DFT results

r2SCAN+rVV10 run on amorphous C96H54 (a-C:H, [H] = 36 at.%), one NH3 molecule, site: one cell's bottleneck, ring: 21 C, center to nearest atom of undisturbed glass: 1.25 Å, shortest contact: H–H 1.65 Å (remark: the glass is a bond-switching model; for the intact gas, which may also react with the glass) finished: length of the jump through the saddle point = 5.0 Å, maximum host-atom displacement between the endpoints of the migration step = 0.3 Å, E_TS − E(shallower site) for that single hop at coarser settings = 1.26 eV, single-hop migration barrier from the deeper site (coarser settings) = 1.91 eV
DFT-r2SCAN run on HfO2:Ca (Pca2₁, 6.25% cation-site substitution, 3.12% of O sites vacant for charge balance), no applied stress, one SQS realization with cell contents Hf30Ca2O62 (remark: not checked against measurements) finished: a-axis lattice constant = 5.257 Å, b-axis lattice parameter = 5.034 Å, cell length c = 5.100 Å
DFT-PBEsol run on Mo (Im-3m), surface step with line direction [001] on the (110) plane, no reconstruction, monolayer-high, from the (310) vicinal surface with 4.4 Å wide terraces (remark: such dipoles came out smaller than the few measured ones) finished: step-induced dipole moment μ per edge repeat (μ > 0 lowers the work function) = 0.290 D
r2SCAN ΔSCF on r2SCAN+rVV10 geometries run on amorphous Al2O3 with 7.2 OH groups/nm², C atom (bonded to 2 H, N and C; one of 2 alike) of intact adsorbed HNEt2, 0.90 nm⁻² coverage (remark: not checked against measurements; one small patch, and a learned potential made the glass; the surface is metastable, as it has a lower form) finished: core-level C 1s binding-energy shift (relative to C bonded to 2 H, N and C in gaseous HNEt2) = 0.28 eV, initial-state part of the C 1s shift (relative to C bonded to 2 H, N and C in gaseous HNEt2) = 1.20 eV, final-state (screening) part of the C 1s shift (relative to C bonded to 2 H, N and C in gaseous HNEt2) = -0.92 eV
transition-state theory on HSE06-D3(BJ)//r2SCAN+rVV10 run on amorphous HfO2 with 6.7 OH/nm², reaction O-[C4H12NSi]* + Hf(MeCp)2Me(OMe) → O-Hf(MeCp)2(OMe)* + [C4H12NSi]Me (Hf(MeCp)2Me(OMe) = methoxo(methyl)bis(methylcyclopentadienyl)hafnium) at a full inhibitor layer of bis(dimethylamino)dimethylsilane (bound by SiMe2(NMe2)2 + H* → SiC4H12N* + C2H7N; 1.7 per nm²), less one molecule per cell,, 1.19 nm² slab cell, gas phase at 10 Pa (remark: not checked against measurements; an unconfirmed saddle; one patch of a glass that a learned potential made; other bonds change too; with estimated vibrations) finished: log10(r_net / s⁻¹) per site at 150 °C, competing reactions neglected = -28.7, log10(r_net / s⁻¹) per site at 250 °C, competing reactions neglected = -21.5, log10(r_net / s⁻¹) per site at 350 °C, competing reactions neglected = -18.5
transition-state theory on RPBE//r2SCAN+rVV10 run on Si0.5Ge0.5(100)-(2×1) with one Cl per dimer atom, etch step (*Ge)(*GeCl)(*Si)SiCl + Cl2(g) → (*Ge)(*Si)SiCl2 + *GeCl2 (Cl2 breaking the Si-Ge dimer bond), lateral cell area of 1.22 nm² (remark: r2SCAN+rVV10 missed its lab check on barriers; a lower path may exist; one random arrangement of the alloy) finished: base-10 logarithm of the forward rate per unoccupied site in s⁻¹, from the gas at 1 Torr, 25 °C = -31.1, base-10 logarithm of the forward rate per unoccupied site in s⁻¹, from the gas at 1 Torr, 250 °C = -16.9, base-10 logarithm of the forward rate per unoccupied site in s⁻¹, from the gas at 1 Torr, 600 °C = -9.1
HSE06 on r2SCAN geometries run on a-InGaZnO4 model prepared by cooling at 3 K/ps, O atom (bonded to 2 In and 1 Ga; 3.87 Å from the defect) at an O vacancy holding two H (charge 0; as two H on metals; the missing O was bonded to 2 In and 1 Zn; nearest metals In at 2.0 Å, In at 2.1 Å, Zn at 2.2 Å, Ga at 2.9 Å and Zn at 3.3 Å) (remark: such values missed their lab check; a learned potential made the glass) finished: ¹⁷O C_Q = 6.53 MHz
HSE06-D3(BJ)//r2SCAN+rVV10 run on bulk Ga2O3 (C2/m), etch reaction 1/2 Ga2O3(s) + 3 HCl(g) + 2 pyridine(g) → GaCl3(py)2(g) + 1.5 H2O(g) (py = pyridine) (remark: only r2SCAN+rVV10 has a lab check's verdict) finished: overall reaction energy per atom removed = -2.17 eV
transition-state theory on rev-vdW-DF2 on r2SCAN+rVV10 geometries run on BPSG with an atomic ratio B:P:Si = 3:2:14 (modeled as Si28B6P4O75), one N2 molecule (remark: not checked against measurements; the glass is a bond-switching model; uncertain by an order of magnitude or more; a real film may be far more permeable) finished: log10 permeability in mol/(m s Pa) at 25 °C (dilute-gas limit, median of 5 cells) = -33.2, log10 permeability in mol/(m s Pa) at 200 °C (dilute-gas limit, median of 5 cells) = -26.4, log10 permeability in mol/(m s Pa) at 400 °C (dilute-gas limit, median of 5 cells) = -22.9, log10 permeability in mol/(m s Pa) at 900 °C (dilute-gas limit, median of 5 cells) = -19.2
r2SCAN+rVV10 run on ZrO2:Ba (Pca2₁, 3.12% cation-site substitution, 1.56% of O sites vacant for charge balance), Zr31BaO63 SQS supercell, one configuration, matched to the polar phase's (001) plane at +1% biaxial strain, own lowest-energy orientation finished: ECN(Ba) = 6.9, mean bond length around Ba = 2.605 Å, ECN(Zr) = 6.6, mean bond length around Zr = 2.146 Å, ECN(O) = 3.3, mean bond length around O = 2.146 Å
one-shot HSE06 on r2SCAN+rVV10 orbitals and geometries run on a free-standing (100) film of 6 cation layers cut from tetragonal (P42/nmc) ZrO2, indexed on a 3.6 × 3.6 × 5.2 Å cell, bare (remark: not checked against measurements; the film left that phase as it relaxed, and what it became depends on the search) finished: slab energy in excess of the bulk crystal divided by the total area of both surfaces = 1.129 J m-2, ΔE_tot w.r.t. the bulk P21/c phase = 536.1 meV per cation
PBE0-D3(BJ)//ωB97M-V run on the gas-phase reaction In(OEt) → InH + MeCHO (remark: not checked against measurements; the saddle lies below the separated products) finished: one-step enthalpic barrier at 298 K = 126.1 kJ mol⁻¹
DFT-r2SCAN run on W (Im-3m), Sn substituting for W at the unstable stacking fault for 1/2[1-11] slip on (110) finished: Bader charge of Sn at the site nearest the fault plane = -0.08 e, nearest-neighbor distance of Sn on the site nearest the fault plane = 2.79 Å, Q_Bader(Sn), far from the fault = -0.04 e, shortest interatomic distance to Sn at a site far from the fault = 2.808 Å, defect relaxation volume away from the fault, in the bulk-like region = 3.5 Å³
ωB97M-V//ωB97X-D3(BJ) run on gas-phase dissociation SnMe3(NMe2)⁻ → SnMe2(NMe2)⁻ + CH3 (remark: not checked against measurements; the ion is at best metastable) finished: reaction energy for dissociation at 0 K = 0.63 eV
optB88-vdW//rev-vdW-DF2 run on reaction Rh(EtCp)(chd)(g) + 39/4 O2(g) → Rh(s) + C6H6(g) + 7 CO2(g) + 11/2 H2O(g), chd: 1,3-cyclohexadiene (remark: this method missed its lab check, putting depositions too far uphill) finished: ΔE_rxn (electronic) = -40.84 eV, Gibbs free energy change at 200 °C for gaseous reactants and products each at 1 bar = -42.39 eV, Gibbs free energy change at 300 °C for gaseous reactants and products each at 1 bar = -42.76 eV, Gibbs free energy change at 400 °C for gaseous reactants and products each at 1 bar = -43.12 eV
PW6B95-D3(BJ)//ωB97X-D3(BJ) run on ligand redistribution TaI5(g) + Al(CH3)3(g) → Ta(CH3)I4(g) + Al(CH3)2I(g) (remark: not checked against measurements) finished: enthalpy of reaction at 298 K = -25.7 kJ mol⁻¹
r2SCAN-D4//ωB97X-D3(BJ) run on the gas-phase dissociative ionization e⁻ + HiPr-amd → CH3CHNHC(CH3)NCH(CH3)2 + CH3⁺ + 2 e⁻, parent molecule: N,N'-diisopropylacetamidine finished: reaction threshold energy from thermochemistry at 0 K = 13.22 eV
RPBE//r2SCAN+rVV10 run on α-cristobalite SiO2(101) terminated by 4.9 non-geminal single silanol groups per nm², reaction O-MoCl4* + H2 → O-MoHCl3* + HCl (co-reactant's ligand exchange; following O-H* + MoCl5 → O-MoCl4* + HCl; the grafted Mo is bonded to one O of the surface), 1.63 nm² slab cell (remark: r2SCAN+rVV10 missed its lab check on barriers) finished: energy barrier measured from the adsorbed state = 1.14 eV, transition-state energy relative to the separated reactants = 1.17 eV, E_b,rev referenced to the adsorbed products = 0.28 eV, ΔE‡_overall, largest rise from any state to a subsequent one, desorption step included = 1.17 eV
DFT-HSE06 run on Pd on Pt's site beside a vacancy of Se in free-standing monolayer 1T-PtSe2 (remark: such values missed their lab check) finished: (1-/2-) level relative to the valence band maximum = 2.33 eV, (1-/2-) level's depth below the conduction band minimum = -0.35 eV, (-1/-2) charge transition level relative to the vacuum level = -3.80 eV
HSE06 on r2SCAN geometries run on Mg atom dissolved interstitially in amorphous TiO2, q = +2 e, averaged over the simulation cells (remark: not checked against measurements; a learned potential made the glass) finished: energy barrier to migrate 10 Å from the most stable site = 2.36 eV
DD-PBE0 on HSE06 geometries run on InP, P self-interstitial, charge 0, spin 1/2, about Cs symmetry, nucleus: P with 1 P at 2.13 Å and 3 In at 2.45 to 2.94 Å, part of the defect and with the most spin (remark: the isotropic part lacks core polarization) finished: A_iso(³¹P) = 21.2 MHz, ³¹P dipolar HFC A_dip (A∥ = A_iso + 2A_dip) = 182 MHz
DFT-HSE06 run on orthorhombic-phase (100) Hf0.5Zr0.5O2 on top of a-SiO2, Hf atom (bonded to 5 O at 1.94 to 2.32 Å and 1 Zr at 3.38 Å; 1.8 Å from the defect's centre; 1.5 Å into the orthorhombic Hf0.5Zr0.5O2 from the interface) at an O vacancy (charge -2; 1.8 Å into the orthorhombic Hf0.5Zr0.5O2 from the interface) in a stack (remark: one small model of the interface; the alloy is an ordered stand-in) finished: ground-state IAO charge of Hf = 1.08 e
r2SCAN with semicore states run on a-InGaZnO (In:Ga:Zn = 3:1:2), O atom (bonded to 1 Ga and 3 Zn at 1.87 to 2.26 Å), pristine, quenched model 5 (remark: such values missed their lab check; a learned potential made the glass) finished: ¹⁷O C_Q = -3.87 MHz
HSE06 ΔSCF on r2SCAN geometries run on a-InGaZnO (In:Ga:Zn = 5:1:6), In atom (neighbours O at 2.09, 2.10, 2.15, 2.17 and 2.27 Å; H at 2.13 Å; nearest metal Ga at 3.02 Å; 2.13 Å from the defect) at interstitial H (charge -1; as H on metal; nearest metals In at 2.1 Å, In at 2.2 Å, In at 2.2 Å, In at 2.9 Å and Zn at 2.9 Å) (remark: not checked against measurements; a learned potential made the glass; usually not the lowest form at this charge; without the cell's charged background, about 0.2 eV higher per unit of positive charge) finished: core-electron binding energy shift ΔCEBE of In 3d from the In mean in the defect-free film = -0.11 eV